Relaxed structures from a DFT study of the reaction O-H* + (O)2Zr(NEtMe)2* → (O)3Zr(NEtMe)* + HNEtMe (later ligand exchange; following O-H* + Zr(NEtMe)4 → O-Zr(NEtMe)3* + HNEtMe and then O-H* + O-Zr(NEtMe)3* → (O)2Zr(NEtMe)2* + HNEtMe; the grafted Zr is bonded to two O of the surface) on amorphous SiO2 with 4.1 OH per nm²

They can include metastable forms, forms that only their symmetry keeps from distorting, and reference structures, such as a clean host or a free molecule. Many lattices were held, and may come from another functional. Learned potentials proposed many of the starting structures, and made any amorphous part.

A slab (9 C, 35 H, 3 N, 60 O, 29 Si and 1 Zr atoms), relaxed in r2SCAN+rVV10 with the first 34 atoms held:
137
Lattice="12.0481 0 0 -0.1842 12.0409 0 0 0 27.5" pbc="T T F"
H 6.495 8.504 6
H 1.397 2.37 6.221
H 5.891 4.253 6.189
H 11.44 11.547 6.235
O 0.269 11.591 6.618
O 0.771 2.226 6.933
O 8.161 3.645 7.092
H 10.633 4.226 7.212
Si 6.606 3.958 7.436
Si 6.571 8.685 7.449
Si 0.771 0.764 7.654
O 7.192 10.182 7.743
H 2.94 4.14 7.884
Si 9.444 3.98 8.027
O 5.941 2.668 8.148
O 7.549 7.546 8.092
O 5.076 8.57 8.086
O 2.237 0.405 8.21
O 6.488 5.182 8.481
O 9.145 0.083 8.704
O 11.695 0.874 8.784
O 9.067 5.368 8.81
O 3.884 10.753 8.875
O 9.703 2.679 8.951
Si 7.654 6.183 8.968
Si 7.948 10.878 9
Si 3.326 0.06 9.347
Si 10.2 1.178 9.301
Si 4.285 9.267 9.312
O 8.806 9.659 9.647
O 2.968 8.441 9.835
O 6.863 11.426 10.101
O 5.329 9.28 10.562
O 2.308 11.819 10.685
Si 3.01 4.292 9.329
O 2.994 5.887 9.469
O 4.471 1.166 9.662
Si 5.365 2.519 9.671
O 4.381 3.751 9.99
O 1.803 3.572 10.141
O 7.33 6.416 10.54
Si 2.841 7.023 10.576
O 6.524 2.638 10.815
O 10.351 1.083 10.902
Si 9.199 9.481 11.216
O 1.39 6.803 11.275
O 10.689 9.996 11.494
O 11.729 3.262 11.551
O 4.125 7.029 11.582
Si 1.296 3.303 11.659
O 9.008 7.967 11.717
Si 7.108 11.494 11.706
O 9.052 3.184 11.753
Si 10.45 2.351 11.913
Si 4.958 8.401 11.911
O 7.961 0.87 12.024
Si 7.618 2.443 12.003
Si 7.662 7.091 11.964
Si 2.013 0.279 12.141
O 8.182 10.369 12.105
O 1.955 1.915 12.221
O 0.338 11.781 12.365
O 6.405 7.997 12.482
O 1.686 4.576 12.618
Si 1.156 6.121 12.734
O 5.859 11.335 12.726
Si 11.447 10.558 12.804
O 3.973 9.257 12.859
O 7.948 6.076 13.185
O 11.697 6.134 13.344
O 0.247 9.294 13.343
O 2.761 11.621 13.272
O 10.706 1.816 13.409
H 4.765 4.206 13.373
O 7.184 2.781 13.523
O 1.959 7.151 13.717
O 10.411 11.201 13.892
Si 3.363 10.273 13.963
H 3.792 5.447 14.198
C 4.663 4.787 14.303
H 3.348 2.614 14.386
H 5.538 5.444 14.371
Si 1.165 8.433 14.373
Si 5.931 11.333 14.379
Si 10.306 0.664 14.472
Si 8.173 6.521 14.75
H 8.027 10.665 14.741
O 8.733 0.857 14.771
O 6.204 0.799 14.921
Si 7.433 1.865 14.88
Si 11.222 6.518 14.881
O 9.706 7.033 14.87
O 2.279 9.484 14.884
O 7.128 10.353 14.9
O 4.562 10.706 14.941
H 7.154 8.56 15.069
H 1.986 4.596 15.272
O 7.141 7.612 15.295
C 3.445 3.011 15.409
O 0.14 7.734 15.421
N 4.572 3.922 15.468
H 1.285 2.99 15.624
H 8.294 4.359 15.553
O 7.885 5.232 15.703
O 11.201 0.799 15.813
C 2.127 3.663 15.83
O 11.269 5.216 15.841
H 0.059 4.751 15.943
H 4.343 7.06 15.925
H 3.635 2.152 16.062
O 7.547 2.792 16.152
H 10.914 1.43 16.478
H 2.149 3.899 16.898
Zr 6.024 4.138 16.883
C 4.01 7.139 16.965
H 5.374 1.305 17.086
H 3.429 8.059 17.063
H 3.354 6.289 17.18
H 5.859 8.005 17.634
N 5.955 5.928 17.876
C 5.201 7.162 17.905
C 5.36 1.487 18.167
H 7.843 6.803 18.32
H 7.464 1.071 18.415
N 5.399 2.927 18.405
H 4.397 1.088 18.528
H 7.736 5.062 18.623
H 6.24 11.681 18.555
C 7.165 6.008 18.669
C 6.508 0.704 18.798
H 4.857 7.358 18.936
H 6.952 6.18 19.736
C 5.072 3.28 19.774
H 6.513 0.796 19.887
H 5.025 4.365 19.874
H 4.093 2.866 20.062
H 5.808 2.902 20.498

A slab (9 C, 35 H, 3 N, 60 O, 29 Si and 1 Zr atoms), relaxed in r2SCAN+rVV10 with the first 34 atoms held:
137
Lattice="12.0481 0 0 -0.1842 12.0409 0 0 0 27.5" pbc="T T F"
H 6.495 8.504 6
H 1.397 2.37 6.221
H 5.891 4.253 6.189
H 11.44 11.547 6.235
O 0.269 11.591 6.618
O 0.771 2.226 6.933
O 8.161 3.645 7.092
H 10.633 4.226 7.212
Si 6.606 3.958 7.436
Si 6.571 8.685 7.449
Si 0.771 0.764 7.654
O 7.192 10.182 7.743
H 2.94 4.14 7.884
Si 9.444 3.98 8.027
O 5.941 2.668 8.148
O 7.549 7.546 8.092
O 5.076 8.57 8.086
O 2.237 0.405 8.21
O 6.488 5.182 8.481
O 9.145 0.083 8.704
O 11.695 0.874 8.784
O 9.067 5.368 8.81
O 3.884 10.753 8.875
O 9.703 2.679 8.951
Si 7.654 6.183 8.968
Si 7.948 10.878 9
Si 3.326 0.06 9.347
Si 10.2 1.178 9.301
Si 4.285 9.267 9.312
O 8.806 9.659 9.647
O 2.968 8.441 9.835
O 6.863 11.426 10.101
O 5.329 9.28 10.562
O 2.308 11.819 10.685
Si 3.011 4.291 9.328
O 2.995 5.887 9.468
O 4.471 1.166 9.662
Si 5.365 2.518 9.67
O 4.382 3.751 9.991
O 1.804 3.57 10.139
O 7.33 6.414 10.54
Si 2.84 7.022 10.574
O 6.526 2.637 10.812
O 10.351 1.085 10.902
Si 9.196 9.482 11.217
O 1.387 6.801 11.27
O 11.73 3.265 11.548
O 10.686 9.996 11.5
O 4.122 7.029 11.583
O 9.052 3.186 11.75
Si 1.297 3.302 11.656
O 9.006 7.967 11.717
Si 7.107 11.496 11.706
Si 10.45 2.355 11.911
Si 4.957 8.401 11.91
O 7.963 0.871 12.026
Si 7.619 2.445 12.001
Si 7.662 7.089 11.964
Si 2.01 0.277 12.141
O 8.178 10.369 12.105
O 1.952 1.913 12.22
O 0.333 11.782 12.364
O 6.404 7.995 12.48
O 1.692 4.576 12.614
Si 1.155 6.119 12.729
O 5.856 11.342 12.725
Si 11.44 10.563 12.81
O 3.975 9.258 12.859
O 7.95 6.075 13.185
O 11.698 6.125 13.343
O 2.754 11.616 13.275
O 10.706 1.824 13.409
H 4.846 4.456 13.402
O 0.241 9.303 13.358
O 7.181 2.789 13.519
O 1.956 7.154 13.709
O 10.403 11.211 13.894
Si 3.363 10.271 13.965
H 3.393 2.701 14.259
H 3.733 5.525 14.29
C 4.65 4.929 14.377
Si 1.163 8.432 14.375
Si 5.929 11.344 14.377
Si 10.303 0.675 14.474
H 5.456 5.651 14.563
Si 8.173 6.526 14.748
O 8.731 0.876 14.777
H 8.028 10.701 14.762
O 6.2 0.81 14.918
Si 7.426 1.879 14.881
Si 11.228 6.504 14.882
O 9.712 7.015 14.877
O 2.286 9.473 14.889
O 7.131 10.371 14.9
O 4.562 10.712 14.94
H 7.18 8.585 15.056
C 3.479 3.016 15.31
H 1.975 4.563 15.288
O 7.158 7.637 15.283
O 0.144 7.722 15.422
H 1.318 2.922 15.539
N 4.578 3.95 15.45
H 8.249 4.362 15.561
O 7.86 5.248 15.708
O 11.203 0.806 15.812
C 2.146 3.599 15.783
O 11.282 5.199 15.84
H 3.693 2.112 15.891
H 0.07 4.73 15.934
O 7.529 2.81 16.151
H 10.933 1.451 16.471
H 3.95 6.46 16.746
H 2.173 3.765 16.864
Zr 5.998 4.153 16.887
H 5.074 7.826 16.903
H 5.382 1.287 17.09
C 4.68 6.932 17.412
N 5.738 6.001 17.756
H 7.205 7.468 18.105
C 5.338 1.483 18.166
H 8.379 5.248 18.179
H 4.141 7.271 18.31
N 5.336 2.927 18.387
H 4.377 1.065 18.51
H 7.446 1.12 18.457
C 6.733 6.61 18.614
H 6.252 11.711 18.618
C 6.492 0.741 18.835
C 7.803 5.611 19.038
H 6.244 7.019 19.516
H 7.361 4.753 19.557
C 4.906 3.285 19.725
H 8.52 6.074 19.719
H 4.84 4.371 19.817
H 6.477 0.862 19.921
H 3.912 2.862 19.945
H 5.591 2.92 20.505

A slab (9 C, 35 H, 3 N, 60 O, 29 Si and 1 Zr atoms), relaxed in r2SCAN+rVV10 with the first 34 atoms held:
137
Lattice="12.0481 0 0 -0.1842 12.0409 0 0 0 27.5" pbc="T T F"
H 6.495 8.504 6
H 1.397 2.37 6.221
H 5.891 4.253 6.189
H 11.44 11.547 6.235
O 0.269 11.591 6.618
O 0.771 2.226 6.933
O 8.161 3.645 7.092
H 10.633 4.226 7.212
Si 6.606 3.958 7.436
Si 6.571 8.685 7.449
Si 0.771 0.764 7.654
O 7.192 10.182 7.743
H 2.94 4.14 7.884
Si 9.444 3.98 8.027
O 5.941 2.668 8.148
O 7.549 7.546 8.092
O 5.076 8.57 8.086
O 2.237 0.405 8.21
O 6.488 5.182 8.481
O 9.145 0.083 8.704
O 11.695 0.874 8.784
O 9.067 5.368 8.81
O 3.884 10.753 8.875
O 9.703 2.679 8.951
Si 7.654 6.183 8.968
Si 7.948 10.878 9
Si 3.326 0.06 9.347
Si 10.2 1.178 9.301
Si 4.285 9.267 9.312
O 8.806 9.659 9.647
O 2.968 8.441 9.835
O 6.863 11.426 10.101
O 5.329 9.28 10.562
O 2.308 11.819 10.685
Si 3.01 4.29 9.328
O 2.993 5.885 9.47
O 4.471 1.166 9.662
Si 5.365 2.518 9.67
O 4.381 3.75 9.991
O 1.802 3.565 10.135
O 7.331 6.413 10.54
Si 2.839 7.023 10.574
O 6.526 2.637 10.811
O 10.354 1.085 10.901
Si 9.194 9.481 11.218
O 1.385 6.808 11.269
O 11.729 3.265 11.549
O 10.683 9.996 11.5
O 4.121 7.029 11.583
Si 1.296 3.301 11.653
O 9.006 7.966 11.719
Si 7.106 11.498 11.707
O 9.053 3.187 11.753
Si 10.451 2.354 11.913
Si 4.957 8.4 11.91
O 7.972 0.871 12.015
Si 7.62 2.442 11.998
Si 7.662 7.088 11.965
Si 2.009 0.278 12.14
O 8.173 10.365 12.105
O 1.953 1.914 12.22
O 0.333 11.783 12.362
O 6.404 7.993 12.48
O 1.689 4.579 12.604
Si 1.153 6.122 12.725
O 5.859 11.36 12.733
Si 11.443 10.562 12.808
O 3.978 9.26 12.86
O 7.948 6.075 13.188
O 11.696 6.127 13.339
O 2.753 11.616 13.274
O 10.707 1.821 13.409
H 4.732 4.171 13.361
O 0.246 9.301 13.352
O 7.174 2.778 13.515
O 1.956 7.149 13.712
O 10.408 11.209 13.895
Si 3.363 10.271 13.965
H 3.732 5.357 14.235
C 4.62 4.719 14.31
H 3.418 2.42 14.397
H 5.477 5.4 14.392
Si 1.164 8.43 14.373
Si 5.927 11.351 14.387
Si 10.302 0.672 14.473
O 8.727 0.865 14.767
Si 8.167 6.528 14.751
H 8.024 10.702 14.761
O 6.201 0.811 14.948
Si 7.429 1.877 14.881
Si 11.231 6.498 14.882
O 9.711 6.998 14.889
O 2.287 9.471 14.887
O 7.128 10.371 14.899
O 4.559 10.715 14.941
H 7.179 8.594 15.047
H 1.92 4.324 15.108
O 7.159 7.647 15.277
C 3.482 2.862 15.404
O 0.141 7.724 15.419
N 4.571 3.817 15.45
H 8.241 4.368 15.581
H 1.327 2.742 15.668
O 7.84 5.253 15.713
O 11.193 0.809 15.816
C 2.132 3.479 15.773
O 11.304 5.192 15.836
H 0.088 4.712 15.905
H 3.701 2.043 16.096
O 7.56 2.819 16.141
H 10.892 1.418 16.496
H 3.785 6.319 16.508
H 4.83 7.752 16.626
H 2.158 3.843 16.806
Zr 5.989 4.142 16.861
C 4.463 6.867 17.17
H 6.175 1.201 17.521
N 5.553 6.015 17.607
H 3.873 7.228 18.028
H 6.894 7.599 17.959
H 8.225 5.482 18.193
H 4.629 0.938 18.326
C 5.575 1.495 18.383
N 5.37 2.936 18.401
C 6.46 6.73 18.484
H 2.691 3.177 18.984
C 7.578 5.836 19.005
H 6.1 1.158 19.291
H 5.898 7.139 19.342
H 7.175 4.968 19.541
C 4.744 3.38 19.64
H 4.741 4.475 19.645
H 8.221 6.381 19.699
C 3.315 2.881 19.833
H 3.267 1.795 19.927
H 5.355 3.051 20.5
H 2.884 3.312 20.74

A slab (9 C, 35 H, 3 N, 60 O, 29 Si and 1 Zr atoms), relaxed in r2SCAN+rVV10 with the first 34 atoms held:
137
Lattice="12.0481 0 0 -0.1842 12.0409 0 0 0 27.5" pbc="T T F"
H 6.495 8.504 6
H 1.397 2.37 6.221
H 5.891 4.253 6.189
H 11.44 11.547 6.236
O 0.269 11.59 6.618
O 0.771 2.226 6.933
O 8.161 3.645 7.092
H 10.634 4.226 7.212
Si 6.606 3.958 7.436
Si 6.571 8.685 7.449
Si 0.771 0.764 7.654
O 7.192 10.182 7.744
H 2.94 4.14 7.884
Si 9.444 3.98 8.027
O 5.941 2.668 8.148
O 7.549 7.546 8.092
O 5.076 8.57 8.086
O 2.237 0.405 8.21
O 6.488 5.182 8.481
O 9.145 0.083 8.704
O 11.695 0.874 8.784
O 9.067 5.368 8.81
O 3.884 10.753 8.875
O 9.703 2.679 8.951
Si 7.654 6.183 8.968
Si 7.948 10.878 9
Si 3.326 0.06 9.346
Si 10.2 1.178 9.301
Si 4.285 9.267 9.312
O 8.806 9.659 9.647
O 2.968 8.441 9.835
O 6.863 11.426 10.101
O 5.329 9.28 10.562
O 2.308 11.819 10.685
Si 3.021 4.293 9.327
O 3.028 5.89 9.451
O 4.473 1.162 9.66
Si 5.367 2.512 9.67
O 4.386 3.744 9.994
O 1.808 3.588 10.143
O 7.318 6.42 10.535
Si 2.857 7.017 10.563
O 6.526 2.613 10.814
O 10.34 1.087 10.903
O 1.403 6.787 11.246
Si 9.196 9.472 11.215
O 11.72 3.27 11.523
O 10.681 9.998 11.495
O 4.133 7.027 11.578
Si 1.286 3.31 11.653
O 9.003 7.958 11.713
Si 7.105 11.487 11.706
O 9.035 3.18 11.765
Si 10.444 2.361 11.91
Si 4.962 8.399 11.911
Si 7.607 2.431 12.014
Si 7.659 7.08 11.964
Si 2.004 0.283 12.14
O 7.961 0.856 12.058
O 8.171 10.352 12.104
O 1.946 1.921 12.219
O 0.326 11.794 12.371
O 6.406 7.987 12.498
O 1.666 4.577 12.625
Si 1.159 6.131 12.713
O 5.858 11.319 12.725
Si 11.413 10.586 12.811
O 3.971 9.257 12.851
O 7.955 6.039 13.159
O 11.693 6.176 13.294
O 2.759 11.625 13.27
O 10.718 1.845 13.404
O 0.221 9.332 13.369
O 7.131 2.77 13.525
O 1.959 7.177 13.684
H 3.928 3.368 13.875
O 10.334 11.237 13.855
Si 3.368 10.277 13.955
Si 1.166 8.453 14.353
Si 5.956 11.273 14.376
Si 10.326 0.704 14.487
H 8.012 10.382 14.488
H 3.561 4.954 14.579
Si 8.286 6.414 14.718
C 3.805 3.914 14.814
Si 11.227 6.554 14.831
O 9.733 7.162 14.755
O 6.248 0.725 14.948
O 8.783 1.013 14.87
Si 7.386 1.869 14.881
O 2.286 9.488 14.88
O 7.13 10.25 14.859
O 4.569 10.688 14.94
H 1.805 3.13 15.047
H 7.015 8.23 15.166
H 4.764 3.892 15.336
O 7.139 7.299 15.41
O 0.164 7.74 15.414
O 8.463 5.038 15.582
O 11.317 0.751 15.745
C 2.716 3.262 15.659
H 9.407 4.864 15.764
O 11.285 5.249 15.767
H 3.047 2.246 15.937
H 7.571 3.703 16.071
O 7.237 2.788 16.184
H 11.39 1.526 16.356
N 2.356 4.005 16.867
H 1.538 0.763 17.203
Zr 0.382 4.315 17.226
H 4.17 5.042 17.271
H 1.219 6.738 17.532
H 9.497 2.049 17.689
H 9.846 3.776 17.75
C 3.492 4.305 17.721
N 11.574 2.537 17.87
H 4.084 3.398 17.919
C 10.159 2.797 18.147
H 10.972 7.642 18.058
C 1.435 1.003 18.265
H 0.219 8.816 18.321
H 11.395 0.504 18.369
H 2.114 1.827 18.498
C 0 1.36 18.597
C 0.832 6.758 18.57
H 3.145 4.702 18.678
C 11.846 7.87 18.673
H 1.747 0.128 18.84
N 0.338 5.427 18.904
H 9.956 2.817 19.227
H 1.709 6.996 19.195
H 11.943 1.547 19.679
H 11.515 8.01 19.705
C -0.047 5.241 20.282
H 11.742 4.193 20.456
H 11.133 5.851 20.565
H 0.778 5.503 20.962

A slab (6 C, 26 H, 2 N, 60 O, 29 Si and 1 Zr atoms), relaxed in r2SCAN+rVV10 with the first 34 atoms held:
124
Lattice="12.0481 0 0 -0.1842 12.0409 0 0 0 27.5" pbc="T T F"
H 6.495 8.504 6
H 1.397 2.37 6.221
H 5.891 4.253 6.189
H 11.44 11.547 6.236
O 0.269 11.59 6.618
O 0.771 2.226 6.933
O 8.161 3.645 7.092
H 10.634 4.226 7.212
Si 6.606 3.958 7.436
Si 6.571 8.685 7.449
Si 0.771 0.764 7.654
O 7.192 10.182 7.744
H 2.94 4.14 7.884
Si 9.444 3.98 8.027
O 5.941 2.668 8.148
O 7.549 7.546 8.092
O 5.076 8.57 8.086
O 2.237 0.405 8.21
O 6.488 5.182 8.481
O 9.145 0.083 8.704
O 11.695 0.874 8.784
O 9.067 5.368 8.81
O 3.884 10.753 8.875
O 9.703 2.679 8.951
Si 7.654 6.183 8.968
Si 7.948 10.878 9
Si 3.326 0.06 9.346
Si 10.2 1.178 9.301
Si 4.285 9.267 9.312
O 8.806 9.659 9.647
O 2.968 8.441 9.835
O 6.863 11.426 10.101
O 5.329 9.28 10.562
O 2.308 11.819 10.685
Si 3.022 4.292 9.32
O 3.03 5.89 9.424
O 4.467 1.165 9.657
Si 5.36 2.515 9.664
O 4.388 3.752 9.991
O 1.816 3.57 10.13
O 7.324 6.418 10.535
Si 2.854 7.007 10.545
O 6.519 2.614 10.799
O 10.339 1.103 10.903
O 1.395 6.754 11.209
Si 9.18 9.493 11.235
O 11.727 3.292 11.498
Si 1.297 3.297 11.642
O 4.134 7.009 11.556
O 10.631 10.053 11.621
O 9.012 3.206 11.721
O 9 7.97 11.712
Si 7.084 11.499 11.707
Si 10.43 2.406 11.871
Si 4.958 8.383 11.902
Si 7.595 2.445 11.998
Si 7.661 7.083 11.963
Si 2 0.259 12.146
O 7.943 0.868 12.06
O 8.137 10.359 12.115
O 1.929 1.898 12.212
O 0.331 11.764 12.418
O 6.401 7.98 12.491
O 1.713 4.561 12.605
Si 1.164 6.104 12.682
O 5.823 11.324 12.707
O 3.961 9.224 12.848
Si 11.378 10.623 12.942
O 7.961 6.048 13.161
O 11.704 6.089 13.273
O 2.754 11.58 13.265
O 10.673 1.936 13.381
O 7.102 2.804 13.499
O 0.094 9.328 13.547
O 1.935 7.193 13.624
Si 3.346 10.226 13.957
O 10.403 11.378 14.033
Si 1.12 8.391 14.399
Si 5.919 11.286 14.358
Si 10.301 0.881 14.555
H 8.022 10.546 14.607
H 3.242 2.008 14.699
Si 8.276 6.435 14.721
Si 11.242 6.382 14.833
O 9.776 7.059 14.786
O 6.181 0.75 14.901
O 8.719 1.062 14.862
Si 7.312 1.903 14.862
H 3.199 4.447 14.891
O 2.261 9.437 14.881
O 7.121 10.31 14.864
O 4.554 10.654 14.93
H 7.09 8.339 15.114
H 1.891 1.082 15.353
O 7.179 7.407 15.368
O 0.208 7.534 15.446
C 2.61 1.876 15.591
O 8.324 5.066 15.613
O 11.217 4.991 15.651
O 11.181 1.365 15.806
N 1.86 3.109 15.83
H 9.248 4.845 15.824
C 2.682 4.31 15.851
H 2.064 5.199 16.028
H 7.415 3.737 16.067
O 7.107 2.811 16.163
Zr 11.967 3.172 16.312
H 3.958 0.493 16.55
H 3.44 4.277 16.644
C 3.464 1.44 16.776
H 4.249 2.166 17.002
H 9.598 2.425 17.506
H 2.842 1.301 17.664
H 9.533 4.195 17.811
C 9.623 3.208 18.276
N 0.042 3.257 18.342
H 2.119 3.476 18.582
H 8.72 3.059 18.87
C 10.875 3.133 19.135
C 1.217 3.364 19.185
H 10.888 2.184 19.696
H 1.34 2.471 19.817
H 10.845 3.938 19.886
H 1.143 4.232 19.857

A slab (6 C, 26 H, 2 N, 60 O, 29 Si and 1 Zr atoms), relaxed in r2SCAN+rVV10 with the first 34 atoms held:
124
Lattice="12.0481 0 0 -0.1842 12.0409 0 0 0 27.5" pbc="T T F"
H 6.495 8.504 6
H 1.397 2.37 6.221
H 5.891 4.253 6.189
H 11.44 11.547 6.236
O 0.269 11.59 6.618
O 0.771 2.226 6.933
O 8.161 3.645 7.092
H 10.634 4.226 7.212
Si 6.606 3.958 7.436
Si 6.571 8.685 7.449
Si 0.771 0.764 7.654
O 7.192 10.182 7.744
H 2.94 4.14 7.884
Si 9.444 3.98 8.027
O 5.941 2.668 8.148
O 7.549 7.546 8.092
O 5.076 8.57 8.086
O 2.237 0.405 8.21
O 6.488 5.182 8.481
O 9.145 0.083 8.704
O 11.695 0.874 8.784
O 9.067 5.368 8.81
O 3.884 10.753 8.875
O 9.703 2.679 8.951
Si 7.654 6.183 8.968
Si 7.948 10.878 9
Si 3.326 0.06 9.346
Si 10.2 1.178 9.301
Si 4.285 9.267 9.312
O 8.806 9.659 9.647
O 2.968 8.441 9.835
O 6.863 11.426 10.101
O 5.329 9.28 10.562
O 2.308 11.819 10.685
Si 3.028 4.296 9.318
O 3.047 5.894 9.418
O 4.468 1.164 9.657
Si 5.361 2.513 9.664
O 4.389 3.75 9.992
O 1.818 3.587 10.132
O 7.327 6.418 10.536
Si 2.858 7.006 10.542
O 6.516 2.608 10.803
O 10.337 1.107 10.903
O 1.397 6.741 11.198
Si 9.173 9.496 11.238
O 11.726 3.299 11.485
Si 1.295 3.305 11.64
O 4.133 7.011 11.56
O 10.617 10.071 11.629
O 9.006 3.211 11.715
O 9.001 7.972 11.717
Si 7.078 11.502 11.708
Si 10.427 2.417 11.862
Si 4.961 8.383 11.903
Si 7.594 2.445 12.002
Si 7.665 7.081 11.964
Si 1.993 0.264 12.139
O 7.944 0.868 12.066
O 8.122 10.354 12.117
O 1.93 1.904 12.205
O 0.319 11.786 12.409
O 6.403 7.975 12.492
O 1.706 4.562 12.617
Si 1.159 6.108 12.677
O 5.816 11.334 12.708
O 3.972 9.223 12.857
Si 11.369 10.649 12.945
O 7.965 6.042 13.16
O 11.699 6.094 13.268
O 2.741 11.572 13.252
O 10.673 1.958 13.373
O 7.105 2.807 13.503
O 0.091 9.355 13.542
O 1.922 7.209 13.611
Si 3.343 10.23 13.956
O 10.41 11.409 14.045
Si 1.11 8.408 14.389
Si 5.911 11.292 14.36
Si 10.31 0.917 14.561
H 3.113 1.741 14.592
H 8.005 10.524 14.584
Si 8.278 6.412 14.724
Si 11.252 6.378 14.834
O 9.776 7.031 14.805
O 6.189 0.752 14.907
O 8.731 1.093 14.881
Si 7.312 1.911 14.871
H 3.463 4.163 14.91
O 2.259 9.44 14.88
O 7.106 10.303 14.86
O 4.54 10.677 14.933
H 7.079 8.309 15.111
H 1.747 0.951 15.409
O 7.178 7.381 15.375
O 0.192 7.56 15.434
C 2.544 1.692 15.528
O 8.323 5.04 15.609
O 11.284 4.988 15.654
O 11.207 1.42 15.793
H 9.238 4.812 15.844
N 2.001 3.003 15.865
C 3.067 3.998 15.924
H 1.801 5.761 15.965
H 7.397 3.736 16.086
O 7.084 2.812 16.173
H 3.23 1.335 16.309
Zr 0.04 3.183 16.297
H 3.9 3.582 16.513
C 2.619 5.312 16.531
H 3.441 6.032 16.525
H 9.599 2.788 17.463
H 2.287 5.184 17.566
H 9.81 4.526 17.87
N 0.138 3.154 18.328
C 9.742 3.513 18.278
H 2.211 2.893 18.564
H 8.827 3.464 18.871
C 10.965 3.19 19.12
C 1.305 2.952 19.168
H 10.823 2.222 19.627
H 1.219 2.02 19.746
H 1.422 3.774 19.89
H 11.064 3.946 19.916

A slab (6 C, 26 H, 2 N, 60 O, 29 Si and 1 Zr atoms), relaxed in r2SCAN+rVV10 with the first 34 atoms held:
124
Lattice="12.0481 0 0 -0.1842 12.0409 0 0 0 27.5" pbc="T T F"
H 6.495 8.504 6
H 1.397 2.37 6.221
H 5.891 4.253 6.189
H 11.44 11.547 6.236
O 0.269 11.59 6.618
O 0.771 2.226 6.933
O 8.161 3.645 7.092
H 10.634 4.226 7.212
Si 6.606 3.958 7.436
Si 6.571 8.685 7.449
Si 0.771 0.764 7.654
O 7.192 10.182 7.744
H 2.94 4.14 7.884
Si 9.444 3.98 8.027
O 5.941 2.668 8.148
O 7.549 7.546 8.092
O 5.076 8.57 8.086
O 2.237 0.405 8.21
O 6.488 5.182 8.481
O 9.145 0.083 8.704
O 11.695 0.874 8.784
O 9.067 5.368 8.81
O 3.884 10.753 8.875
O 9.703 2.679 8.951
Si 7.654 6.183 8.968
Si 7.948 10.878 9
Si 3.326 0.06 9.346
Si 10.2 1.178 9.301
Si 4.285 9.267 9.312
O 8.806 9.659 9.647
O 2.968 8.441 9.835
O 6.863 11.426 10.101
O 5.329 9.28 10.562
O 2.308 11.819 10.685
Si 3.025 4.295 9.317
O 3.047 5.893 9.421
O 4.468 1.163 9.658
Si 5.359 2.515 9.664
O 4.384 3.748 9.993
O 1.811 3.58 10.119
O 7.327 6.412 10.54
Si 2.859 7.007 10.543
O 6.512 2.619 10.805
O 10.335 1.099 10.901
O 1.396 6.746 11.195
Si 9.173 9.492 11.238
O 11.717 3.293 11.478
Si 1.285 3.3 11.626
O 4.129 7.016 11.565
O 10.626 10.048 11.623
O 9.008 3.212 11.711
O 8.993 7.97 11.718
Si 7.082 11.504 11.708
Si 10.423 2.408 11.859
Si 4.955 8.389 11.905
Si 7.595 2.449 11.997
Si 7.657 7.08 11.971
Si 1.994 0.262 12.143
O 7.945 0.874 12.052
O 8.13 10.36 12.116
O 1.918 1.903 12.202
O 0.326 11.764 12.401
O 6.396 7.979 12.494
O 1.692 4.555 12.603
Si 1.16 6.106 12.67
O 5.823 11.346 12.715
O 3.964 9.243 12.847
Si 11.385 10.618 12.936
O 7.956 6.056 13.182
O 11.697 6.108 13.25
O 2.74 11.597 13.276
O 10.667 1.934 13.365
O 7.12 2.807 13.504
O 0.109 9.325 13.533
O 1.939 7.187 13.613
Si 3.342 10.24 13.96
O 10.425 11.373 14.038
H 3.897 3.209 14.116
Si 1.129 8.386 14.392
Si 5.909 11.311 14.367
Si 10.306 0.877 14.537
H 1.634 2.587 14.741
Si 8.277 6.464 14.738
H 8.013 10.6 14.661
O 8.718 1.017 14.834
Si 11.251 6.38 14.817
O 9.787 7.061 14.796
O 6.176 0.774 14.917
Si 7.335 1.899 14.861
O 2.267 9.433 14.879
O 7.11 10.333 14.874
O 4.543 10.679 14.935
H 3.195 4.584 14.986
C 3.525 3.547 15.088
H 7.106 8.391 15.093
O 0.215 7.533 15.437
O 7.197 7.464 15.368
C 2.384 2.651 15.552
O 11.24 4.98 15.613
H 2.76 1.623 15.69
O 8.303 5.118 15.67
O 11.171 1.397 15.786
H 4.362 3.513 15.79
H 9.215 4.916 15.937
H 7.463 3.747 16.06
O 7.209 2.806 16.172
Zr 11.761 3.184 16.51
N 1.709 3.105 16.767
H 8.988 1.607 17.776
H 3.298 4.041 17.818
C 2.575 3.222 17.922
H 3.145 2.295 18.08
H 0.067 5.221 18.179
N 10.986 3.435 18.349
H 10.409 0.754 18.409
C 9.586 1.424 18.672
H 1.979 3.408 18.818
C 11.442 4.711 18.884
H 10.602 5.392 19.077
C 10.103 2.724 19.256
H 8.951 0.913 19.399
H 9.255 3.379 19.514
H -0.047 4.577 19.82
H 10.64 2.53 20.198
